Computed values

r²SCAN gives a (01-12) slab of NdHoB₂N₄ (R32) a surface energy of 1.38 J/m².
r²SCAN gives a (1 0 0) slab of magnesium zirconium oxide MgZr₄O₉ (C2/m) a surface energy of 1.04 J/m².
r²SCAN gives the (111) surface of La2Y5Hf6N15 (Cm) a surface energy of 1.81 J/m².
r²SCAN predicts that a (1 1 0) slab of Zr₃GeO₈ (Fmm2) has a surface energy of 1.58 J/m².
r²SCAN+rVV10 gives a (0 1 0) slab of LaReO₄F₂ (P2₁/c) a surface energy of 0.53 J/m².
r²SCAN gives a (2 1 1) slab of lead zirconium oxide Pb₂ZrO₆ (P4₂/mnm) (remark: perhaps lowered by a distortion) a surface energy of 1.08 J/m².
r²SCAN predicts that a (01-12) slab of intermetallic Ca₃Ag₂Al₇ (R-3m) has a surface energy of 0.98 J/m².
LDA gives a (1 1 2) slab of Sr₄PtBO₃N (P4/nmm) a surface energy of 0.86 J/m².
r²SCAN predicts that the (2-1-16) surface of MgSn(BO3)2 (R-3) has a surface energy of 1.27 J/m².
r²SCAN predicts that a (10-17) slab of Zr₄SnB₂N₂ (R3m) has a surface energy of 1.79 J/m².
r²SCAN+rVV10 gives a (1 0 1) slab of ordered MgTe₀.₈S₀.₂ (I-4m2) a surface energy of 0.56 J/m².
r²SCAN+rVV10 predicts that a (1 0 0) slab of rock-salt LaTe (Fm-3m) has a surface energy of 0.57 J/m².
r²SCAN gives a (-2 1 2) slab of nickel gallium oxide Ni₇Ga₂O₁₀ (P-1) a surface energy of 1.07 J/m².
r²SCAN predicts that a (1 0 0) slab of pyrochlore Sc₂Ge₂O₇ has a surface energy of 2.25 J/m².
r²SCAN+rVV10 gives a (1 1 0) slab of ordered MgSn₀.₅Si₀.₅N₂ (Pc) (remark: may be polar) a surface energy of 2.16 J/m².
r²SCAN gives the (110) surface of CaTaSbO6 (Pna21) a surface energy of 1.30 J/m².
r²SCAN gives a (1 1 4) slab of intermetallic Cd₂Pb₃Bi (I4₁/amd) a surface energy of 0.33 J/m².
r²SCAN gives a (0001) slab of cobalt zirconium bromide CoZr₇Br₆ (R-3) a surface energy of 0.03 J/m².
LDA predicts that a (10-10) slab of intermetallic LaNi₅ (P6/mmm) has a surface energy of 2.11 J/m².
r²SCAN+U predicts that a (11-20) slab of copper beryllium cobalt oxide CuBe₃CoO₅ (P6₃mc) (spin polarization neglected) has a surface energy of 1.69 J/m².
r²SCAN gives a (1 0 1) slab of barium calcium indium oxide Ba₂CaIn₂O₆ (I4/mmm) a surface energy of 0.86 J/m².
r²SCAN predicts that a (1 1 1) slab of CaF2-type NiSi₂ (spin polarization neglected) has a surface energy of 1.14 J/m².
r²SCAN predicts that the (2-1-12) surface of NiAs2O6 (P-31m) has a surface energy of 1.18 J/m².
r²SCAN predicts that a (0001) slab of Zr₈O₂N₇ (P-3m1) has a surface energy of 0.13 J/m².
r²SCAN+rVV10 predicts that a (1 0 0) slab of RuTeS (P2₁/c) has a surface energy of 0.96 J/m².
r²SCAN predicts that a (0 2 1) slab of lithium zinc nitride Li₁₇Zn₁₅N₁₆ (Cmm2) has a surface energy of 0.89 J/m².
r²SCAN gives the (100) surface of SnGe19Si12 (I-43m) a surface energy of 1.24 J/m².
r²SCAN gives a (0001) slab of thorium aluminum carbide ThAl₄C₄ (P-3m1) a surface energy of 1.28 J/m².
r²SCAN gives a (1 0 3) slab of nickel boride Ni₅B₃ (I4/mcm) (spin polarization neglected) a surface energy of 2.29 J/m².
r²SCAN predicts that a (4 0 -3) slab of tantalum nitride Ta₇N₉ (C2/m) has a surface energy of 1.58 J/m².
r²SCAN gives a (0001) slab of intermetallic CaLaCu₄ (P6/mmm) a surface energy of 0.89 J/m².
r²SCAN predicts that a (0001) slab of Ti₇SnB₁₂Sb (P3m1) has a surface energy of 0.06 J/m².